Computed values

hybrid DFT (HSE06) predicts that the (110) surface of Y2IrNi [Fm-3m] (7.1 Å film) (remark: doubtful: it includes the strain energy of another functional's geometry) has a specific surface energy of 1.33 J m⁻².

PET-MAD-S 1.6 (machine-learned potential) gives a neutral C interstitial in Y2Sc2Ge2N [I4/mmm] (35-atom cell, from the pure elements) an E_form of 1.47 eV.